With r2SCAN+rVV10, we obtain for MeOH adsorbed on Co(0001), with a full layer of H in fcc hollows (molecularly adsorbed at 1.19 per nm²) a minimum nonbonded O(ads)···Co(surf) distance of 3.13 Å, a largest Δd(C-O) on adsorption of 0.002 Å, a largest Δd(O-H) on adsorption of 0.002 Å and a largest Δd(C-H) on adsorption of 0.001 Å.